crystal & symmetry & case & theory & remark & result & measured \\
\hline
Si$_3$CO$_8$ & C2, no. 5 & - & r2SCAN+D3(BJ) & doubtful & hole effective mass (harmonic mean over directions) 5.071 m₀ & - \\
Pd$_2$Cd & P6$_3$/mmc, no. 194 & - & r2SCAN meta-GGA & - & volumetric mass density 10.84 g cm⁻³; avg. NN distance r$_{NN}$ 2.677 Å; lattice parameter a 4.583 Å; cell parameter along the c axis 5.478 Å; avg. NN distance at the Cd site (11 neighbors) 2.845 Å & - \\
SbS$_2$H & R3m, no. 160 & - & HSE06+D3(BJ) & - & mean atomic volume 15.0 A^3/atom & - \\
high-temperature hexagonal BaAl$_2$O$_4$ & - & -1.2% equibiaxial strain in (0001) & HSE06 hybrid DFT & doubtful & hole effective mass (harmonic mean over directions) 2.038 m₀ & - \\
Ir$_3$Pt$_4$Cu & P4/mmm, no. 123 & constrained to the Co$_3$Pt$_4$Cu lattice & r2SCAN+rVV10 & - & density of states within about 0.2 eV of the Fermi energy 1.142 states/eV per atom & - \\
Ti$_4$O$_5$ & I4/m, no. 87 & -2% equibiaxial strain in (001) & DFT (PBEsol) & - & calculated band-gap energy 0.00 eV & - \\
Ba$_2$HgS$_3$ & Pnma, no. 62 & - & r2SCAN+rVV10 & - & mean atomic volume 28.1 A^3/atom & - \\
In6AlSb7 & R3m & +1% uniaxial strain along [0001] & PBEsol+D3 & - & strain-induced change in total energy 0.766 meV/atom; uniaxial stress (tension positive) 0.729 GPa & - \\
HfTi$_3$CrC$_5$ & R3m, no. 160 & - & DFT (PBEsol) & - & mean atomic volume 10.0 A^3/atom & - \\
Mn$_5$Au & Cmmm, no. 65 & - & r2SCAN meta-GGA & - & volumetric mass density 8.525 g cm⁻³; avg. NN distance r$_{NN}$ 2.735 Å; lattice parameter a 4.011 Å; unit-cell parameter b 11.43 Å; cell parameter along the c axis 4.009 Å; avg. NN distance at the Au site (12 neighbors) 2.801 Å & - \\
Nb$_2$Ti$_3$V$_4$ & P-3m1, no. 164 & - & DFT (PBEsol) & - & C$_{33}$ 217.0 GPa; C$_{44}$ 39.70 GPa; VRH Poisson's ratio 0.364; polycrystalline longitudinal sound velocity 5.784 km s⁻¹; polycrystalline transverse sound velocity 2.676 km s⁻¹; Debye temperature from elastic constants 362.7 K & - \\
CsSbF4 & C2 & on the lattice of CsAsF4 & DFT (PBEsol) & - & m$_e$* 1.28 m₀ & - \\
GaN & R3m, no. 160 & - & HSE06+BSE & - & n at 589 nm including e–h interaction 2.461 & GaN (hexagonal, P63mc): refractive index 2.33 (at 1240 nm, at 1 eV) \\
C$_{14}$H$_{16}$Cl$_2$N$_2$O$_6$ & P-1, no. 2 & -2.4% equibiaxial strain in (100) & HSE06+D3(BJ) & doubtful & m$_e$* 6.76 m₀ & - \\
2H-LiTaSe2 & P63/mmc & - & optB88-vdW & - & minimum optical phonon frequency ω$_{min}$ at the Γ point (imaginary modes negative) 40.22 1/cm & - \\
RbNaPb$_2$P$_2$ & P3m1, no. 156 & - & DFT (PBEsol) & - & calculated lowest direct band-gap energy E$_{dir}$ 0.704 eV & - \\